First-principles data

When AgCuGa2O4 [P-6m2] (P = 3 GPa) is calculated with HSE06, the dilatation ΔV/V is -1.823 %.

When C2HgN2 [I-42d] (P = 0.5 GPa) is calculated with r2SCAN+D3(BJ), the dilatation ΔV/V is -4.055 %.

When LiZn2ScSe4 [I-42m] (P = 1 GPa) is calculated with r²SCAN, the dilatation ΔV/V is -1.960 %.

We ran HSE06+D3 on HfSnSSe3 [P3m1] (P = 4 GPa) and found that its dilatation ΔV/V is -10.74 %.

When HfNbO4 [I-4m2] (P = 12 GPa) is calculated with r²SCAN, the dilatation ΔV/V is -6.814 %.

We ran HSE06 on AgCuIn2Te4 [I-4] (P = 2 GPa) and found that its dilatation ΔV/V is -4.097 %.

When Sc2AlN3 [I4/mmm] (P = 1.5 GPa) is calculated with HSE06, the dilatation ΔV/V is -0.666 %.

When MgCdO2 [R3m] (P = 2 GPa) is calculated with r²SCAN, the dilatation ΔV/V is -1.750 %.

We ran r²SCAN on CuPt-ordered InAlP2 (P = 4 GPa) and found that its dilatation ΔV/V is -4.515 %.

When MgTlO6I [P312] (at 16 GPa) is calculated with HSE06, the dilatation ΔV/V is -9.033 %.

We ran HSE06+D3 on GaPSe4 [P-42c] (at 1 GPa) and found that its dilatation ΔV/V is -6.635 %.

We ran r²SCAN on BaHfAs2O8 [C2/m] (P = 4 GPa) and found that its dilatation ΔV/V is -7.989 %.